DFT results

Calculations on Pd substituting for Ni in NiCo2Ge2 in P-6m2 (1 in 6) with PET-OMat-S (machine-learned potential) (remark: not the ground state) yield a ΔE_sub of 0.82 eV.
Calculations on the (111) face of Sc2Rh6B in Fm-3m (4.6 Å thick layer) with PBEsol yield a specific surface energy of 2.38 J/m².
With PBEsol, we obtain for the V(Ga)× defect (11-fold site) in ScIr2Ga4 in R-3m (49-atom supercell) a density of electronic states g(E) within roughly 0.4 eV on either side of the Fermi level of 0.449 states/eV per atom.
Calculations on TiWSi in Pnma with TM yield a density of electronic states g(E) within roughly 0.4 eV on either side of the Fermi level of 0.461 states/eV per atom.
Calculations on the (10-11) face of Co2AgSn4 in R-3m (3.6 Å thick layer) with r2SCAN yield an average nearest-neighbor distance of 2.506 Å, a distance between the top and bottom atomic planes of the slab of 1.884 Å and a minimum distance between any two atoms of 2.448 Å.
With HSE06, we obtain for the (001) surface of RbClF in I4/mmm (9.2 Å film) a theoretical E_gap of 4.91 eV.
Calculations on the (100) face of MgPt5Pd2 in I4/mmm (5.8 Å thick layer) with HSE12 (remark: doubtful: it includes the strain energy of another functional's geometry) yield a specific surface energy of 1.95 J/m².
Calculations on Cr substituting for Mo (site 1 of 2) in δ-MoN in P63mc (1 in 16) with WC (remark: doubtful: it includes the strain energy of another functional's geometry) yield a ΔE_sub of 0.12 eV.
With HSE06, we obtain for the (100) face of Ti6CoCu in I4/mmm (10.5 Å thick layer) a density of electronic states g(E) within roughly 0.2 eV on either side of the Fermi level of 0.681 states/eV per atom.
Calculations on the V(Zn)× defect (site 3 of 4) in Zn7Se6Te in Imm2 (relative to the pure elements, supercell of 28 atoms) with r2SCAN yield a defect formation enthalpy ΔHf of 2.87 eV.
With r2SCAN, we obtain for the Cr(Ge) defect in GeCu2O4 in C2/c (1/4 substitution) a lattice parameter a of 7.873 Å, a unit cell dimension b of 7.883 Å, a c-axis lattice parameter of 6.288 Å, a doped-site bond distance d_avg, averaged over the 4 nearest neighbours of 1.774 Å and a ΔV/V (per-atom volumes) of -0.181 %.
Calculations on the Y(Fe)× defect in Y3Fe4Si4 in I-43m (33-atom supercell) with r2SCAN yield a density of electronic states g(E) within roughly 0.4 eV on either side of the Fermi level of 0.609 states/eV per atom.
With r2SCAN, we obtain for the Ba(Cs) defect in CsK2CoO2 in I4/mmm (1/5 substitution) (remark: doubtful: the moment doesn't fit the electron count, so bands are partly filled on this k-mesh) a M_tot per cell of 9.889 μB and a largest atomic spin magnetic moment of 1.771 μB.
Calculations on the Sn(Sb) defect (4-fold site) in Y2Ni4GeSb3 in P-4m2 (1/12 substitution) with PBEsol yield a ΔE_sub of -0.01 eV.
Calculations on Ti6In2N in P4/mmm with r2SCAN yield an E_f of -0.62 eV atom⁻¹.
With HSEsol, we obtain for a two-dimensional crystal of GeI2 in P6_3mc (4 layers thick) a CBM effective mass of 0.21 m₀.
With PBEsol, we obtain for Li2ScSbS4 in P2/m an orientationally averaged electronic relative permittivity εr,∞ of 9.190 and a zero-frequency electronic refractive index (directional average) of 3.031.
Calculations on the Te(S) defect (site 2 of 3) in PdNb2S6 in C2/m (1/18 substitution) with rev-vdW-DF2 (remark: doubtful: it includes the strain energy of another functional's geometry) yield a ΔE_sub of 1.20 eV.
Calculations on Ni2CuTe4S2 in Cm with SG4 (remark: doubtful: it includes the strain energy of another functional's geometry) yield an enthalpy of mixing ΔH_mix from the C2/m end members Ni2CuTe6 and Ni2CuS6 of 22.50 meV per atom.
Calculations on the (110) face of In2AlAs3 in C222_1 (11.3 Å thick layer) with HSE06 yield a theoretical E_gap of 1.39 eV.
With HSEsol, we obtain for a (100) film of Rb2NbO3F (about 10 Å thick, with K for the outermost Rb) a theoretical Eg^dir of 2.724 eV.
Calculations on the Cu(Si) defect in Ba3SiO5 in I4/mcm (1/4 substitution) with PBEsol yield a M_tot per cell of 3 μB and a largest atomic spin magnetic moment of 0.883 μB.
Calculations on the V(Sb)× defect (site 1 of 3) in SbS in P-3m1 (36-atom supercell) with r²SCAN+D3(BJ) yield an average nearest-neighbor outward relaxation at the defect site of 0.069 Å and a maximum host-atom displacement of 0.475 Å.
With MACE-MPA-0 (machine-learned potential), we obtain for the Pd(Y) defect (site 1 of 2) in cubic Y2O3 (1/16 substitution) (remark: doubtful) a ΔE_sub of 8.81 eV.
With PBEsol, we obtain for the (010) face of ZrTiPt2Si2 in Pmc2_1 (7.4 Å thick layer) a specific surface energy of 2.46 J/m².
With PBEsol, we obtain for RbLiZnSe2 in I-4m2 a theoretical maximum gap around the Fermi energy of 1.875 eV and a theoretical occupied-unoccupied gap of 1.875 eV.
With r²SCAN+SOC, we obtain for TaNb2N3 in P-3m1 a density of electronic states g(E) within roughly 0.4 eV on either side of the Fermi level of 0.184 states/eV per atom.
Calculations on Br substituting for O (site 5 of 5) in beta-V2O5 in P21/m (1 in 20) with optB86b-vdW (remark: doubtful: the moment doesn't fit the electron count, so bands are partly filled on this k-mesh) yield a M_tot per cell of 0.779 μB and a largest atomic spin magnetic moment of 0.233 μB.
Calculations on the As(P) defect (3-fold site) in BaP3 in C2/m (1/24 substitution) with MS-B86bl (remark: doubtful: it includes the strain energy of another functional's geometry) yield a ΔE_sub of 0.28 eV.
Calculations on Mn6Fe3CoGe6 in P312 with r2SCAN (remark: doubtful: it includes the strain energy of another functional's geometry) yield an enthalpy of mixing ΔH_mix from the P63/mcm end members Mn3Fe2Ge3 and Mn3Co2Ge3 of 5.360 meV per atom.
With revM11, we obtain for a neutral Te interstitial in CsTe4 in P21/c (40-atom cell) a theoretical maximum gap around the Fermi energy of 5.034 eV and a theoretical occupied-unoccupied gap of 5.034 eV.
Calculations on the Si(Sb) defect in Ti2FePtSb2 in Fdd2 (1/8 substitution) with r2SCAN yield a lattice parameter a of 8.548 Å, a unit cell dimension b of 8.541 Å, a c-axis lattice parameter of 11.91 Å, a doped-site bond distance d_avg, averaged over the 10 nearest neighbours of 2.750 Å and a ΔV/V (per-atom volumes) of -0.933 %.